DFT results

DFT-r2SCAN gives vacancy-assisted lanthanum migration in diniobium nitride (Nb<sub>2</sub>N) [#162] (Nb-site substitutional–vacancy pair, vacancy also on the Nb site) a Bader charge of La (in the lowest state) of 1.09 e, a magnetic moment of La (in the lowest state) of 0 μB, a relaxation volume (in the lowest state) of 1.7 Å³, a shortest La-N distance (in the lowest state) of 2.68 Å and a shortest La-Nb distance (in the lowest state) of 2.80 Å.

DFT-r2SCAN gives La on Ru's site in amorphous Ru72B28 (mean over sites) (remark: a learned potential made the glass) a Bader charge of La of 1.21 e, a Bader volume of La of 16.9 Å³, a magnetic moment of La of 0 μB and a distance from La to its nearest atom of 2.69 Å.